DFT results

diamond cubic Si, N interstitial, net spin 1 μB at charge 0 and 0 μB at charge -1, in a metastable form at charge 0 / hybrid DFT (HSE06) (remark: other motions may carry the capture; such barriers missed their lab check, and real ones can be far lower) / Marcus capture barrier (hole capture at charge -1): 0.09 eV
polar orthorhombic HfO2 (space group Pca2₁), (111) film at +2% biaxial strain, single domain, axis 1 the long one and 3 along the polarization as counted from fluorite / DFT (LDA) (remark: not checked against measurements) / elastic constant C44: 90 GPa / elastic constant C55: 85 GPa / elastic constant C66: 128 GPa
gas-phase dissociative electron attachment e⁻ + SnMe2(NMe2) → SnMe2 + NMe2⁻ / PBE0-D3(BJ)//ωB97X-D3(BJ) (remark: not checked against measurements) / thermochemical threshold energy at 0 K: 1.16 eV
self-trapped holes (a peroxide at charge +2) in amorphous InGaZnO4 (cooled at 3 K/ps), on atoms within a few Å of an O site at the top of the valence band, originally bonded to Ga at 1.84 Å, Ga at 1.90 Å, Zn at 1.97 Å, In at 2.22 Å / hybrid DFT (HSE06) (remark: a learned potential made the glass; not checked against measurements, and a related check on crystals missed; one site in one model) / transition level below conduction band (+2/0): 1.74 eV / transition level above valence band (+2/0): 0.92 eV
solid Ga(hmds)(C7H13N)H2 (C7H13N has SMILES C1CN2CCC1CC2), molecular crystal, space group P21/c, 4 formula units per primitive cell / rev-vdW-DF2 (remark: this method missed its lab check on differences between like compounds; this functional's sublimation energies depend on the pseudopotentials) / static sublimation energy (no vibrations): 128.2 kJ/mol / sublimation enthalpy at 298 K (estimated as the static energy minus 2RT): 123.3 kJ/mol / energy to separate the crystal into unrelaxed molecules: 133.2 kJ/mol / energy change of a free molecule on relaxing from its shape in the crystal: -5.0 kJ/mol
cleavage of chlorine from surface-bound SiClI, with SiI and Cl both staying adsorbed, on tetragonal MoSi2(112) terminated by silicon / rev-vdW-DF2 (remark: not checked against measurements; the surface itself rearranges) / reaction energy (each species adsorbed separately): -0.31 eV
an isolated pair of neutral He and Hg atoms, lowest electronic state found, spin-unrestricted / scalar-relativistic r2SCAN / expectation value of S² (0.1 Å apart): 2.00 / expectation value of S² (0.125 Å apart): 2.00 / expectation value of S² (0.15 Å apart): 2.00 / expectation value of S² (0.2 Å apart): 2.00 / expectation value of S² (0.25 Å apart): 2.00 / expectation value of S² (0.3 Å apart): 2.00
isolated neutral Cl–Tc diatomic system, lowest electronic state found, relative to the separate atoms / scalar-relativistic MP2 (remark: not checked against measurements) / interaction energy (0.3 Å apart): 5220.6 eV / interaction energy (0.35 Å apart): 3640.9 eV / interaction energy (0.4 Å apart): 2549.6 eV / interaction energy (0.45 Å apart): 1816.5 eV / interaction energy (0.5 Å apart): 1333.7 eV / interaction energy (0.6 Å apart): 769.0 eV
exchange reaction TiBr4(g) + SiH(CH3)3(g) → TiHBr3(g) + SiBr(CH3)3(g) / transition-state theory with Eckart tunneling on PBE0-D3(BJ)//ωB97X-D3(BJ) (remark: not checked against measurements) / log10 of the rate constant in cm³ molecule⁻¹ s⁻¹ (100 °C, high-pressure limit): -26.3 / log10 of the rate constant in cm³ molecule⁻¹ s⁻¹ (200 °C, high-pressure limit): -23.8 / log10 of the rate constant in cm³ molecule⁻¹ s⁻¹ (300 °C, high-pressure limit): -22.2 / log10 of the rate constant in cm³ molecule⁻¹ s⁻¹ (400 °C, high-pressure limit): -21.0
Al(N(CH3)2) adsorbed on Al/Sc-terminated Al3Sc(111) / r2SCAN+rVV10//rev-vdW-DF2 (remark: the same calculation in rev-vdW-DF2 missed its lab check) / formation energy (against Al(s), CH4(g), NH3(g) and H2(g)): 1.30 eV
amorphous In-Zn-O with In:Zn = 5:1, O atom (bonded to 4 In at 2.16 to 2.32 Å) (the higher in coupling of 2 such), defect-free, quenched sample 2 / DFT (r2SCAN) (remark: such values missed their lab check; a learned potential made the glass) / quadrupole coupling C_Q of ¹⁷O: -1.56 MHz / field-gradient asymmetry η: 0.51
wurtzite ZnO [P63mc], Cu on Zn's site, charge 0, spin 1/2, about Cs symmetry, nucleus: Zn with 4 O at 1.96 to 1.99 Å, 3.17 Å from the atom with the most spin / r2SCAN on HSE06 geometries (remark: its structure isn't quite that of the measured centre; the isotropic part lacks core polarization) / isotropic ⁶⁷Zn hyperfine coupling a: -2.60 MHz / axial ⁶⁷Zn hyperfine coupling b (A∥ = a + 2b): -0.51 MHz
a free-standing (110) film of 8 cation layers cut from monoclinic (P21/c) ZrO2, with 3 HCl taken up on each face per 39 Å² cell / PBEsol on r2SCAN+rVV10 geometries (remark: not checked against measurements) / surface energy (mean of both faces, relative to the crystal and free HCl at 0 K): -0.3 J/m2 / energy relative to the bulk monoclinic (P21/c) phase and free HCl at 0 K: -95.5 meV per cation / energy change from the bare film (per HCl taken up, negative if favorable): -1.355 eV
Ti [P63/mmc], in shear on (0001) along [2-1-10], other stresses relaxed / RPBE (remark: in r2SCAN the structure is unstable, or nearly so, even before it's strained; sensitive to the electronic smearing) / true shear stress (at 1.4% shear strain): 0.63 GPa / true shear stress (at 3.5% shear strain): 1.57 GPa / true shear stress (at 7% shear strain): 3.01 GPa / true shear stress (at 10.5% shear strain): 4.18 GPa / true shear stress (at 14% shear strain): 5.00 GPa / true shear stress (at 17.5% shear strain): 5.40 GPa
decomposition of surface-bound CH3CCHC(CH3)O to surface-bound CH3CCH and CH3CO on silicon-terminated CoSi2(111) / optB88-vdW//rev-vdW-DF2 (remark: the same calculation in rev-vdW-DF2 missed its lab check) / activation barrier from the adsorbed reactant: 0.65 eV
N-decorated O vacancy near the interface of amorphous HfO2 on amorphous In2O3, 1.0 Å into the amorphous HfO2 from interface 1 / DFT (r2SCAN) (remark: one site in one model; one charge is only metastable; includes a wider rearrangement of the stack; the same calculation in HSE06 missed its lab check) / transition level above valence band of amorphous In2O3 (+2/+1): 1.29 eV
NbRh3 [P63/mmc] / DFT (r2SCAN) / lattice constant a: 5.5035 Å / lattice constant c: 4.4094 Å
the reaction CF2* → CF* + F* on Cu(111) / RPBE//rev-vdW-DF2 / activation barrier from the adsorbed reactant: 0.80 eV
Mg and Si co-doped wurtzite GaN (8.33% and 8.33% of cation sites, respectively), stress-free, one quasi-random Ga40Mg4Si4N48 cell / DFT-PBEsol (remark: the same calculation in r2SCAN+rVV10 missed its lab check) / optical permittivity perpendicular to c: 5.66 / optical permittivity along c: 5.86
a-WO3 with 4.1 OH/nm² (W native oxide model), tetraisopropoxohafnium adsorbed, 1.46 nm² cell / r2SCAN+rVV10 (remark: one patch of a glass that a learned potential made) / shortest distance from the molecule's O to the surface's W: 2.03 Å / shortest distance from the molecule's Hf to the surface's O: 2.18 Å / elongation of the molecule's most stretched Hf-O bond on adsorption: 18 % / net Bader charge of the adsorbed molecule: 0.28 e
gas-phase dissociation CoCp(CO)(NH3)⁺ → Co(CO)(NH3)⁺ + Cp / ωB97M-V//ωB97X-D3(BJ) (remark: not checked against measurements) / dissociation energy at 0 K: 2.80 eV
diamond-cubic Ge [Fd-3m], vacancy paired with an O interstitial, at the measured lattice, charge -1, spin 1/2, about Cs symmetry, nucleus: Ge with 3 Ge at 2.46 to 2.55 Å, 3.19 Å from the atom with the most spin / DD-PBE0 on HSE06 geometries (remark: probably depends on the cell's size; sensitive to the k-mesh) / net spin on the atom (in its Voronoi cell): 0.149 electrons
gaseous Ga(NMe2)2(OiPr) / PBE0-D3(BJ) / dipole moment: 1.33 D / HOMO energy: -5.87 eV / theoretical HOMO-LUMO gap: 5.57 eV / zero-point energy: 687.6 kJ/mol / standard entropy at 298 K: 540 J/(mol K) / harmonic wavenumber of the strongest infrared band: 2970 cm-1
Ga2O3 (amorphous), Ga atom (bonded to 4 O; 2.56 Å from the defect) at interstitial H (charge -1; as H on metal; nearest metals Ga at 1.6 Å, Ga at 2.3 Å, Ga at 2.6 Å, Ga at 2.7 Å and Ga at 3.1 Å) / HSE06 on r2SCAN geometries (remark: such values missed their lab check; a learned potential made the glass; usually not the lowest form at this charge; includes a lasting rearrangement of the glass) / quadrupole coupling C_Q of ⁷¹Ga: -7.5 MHz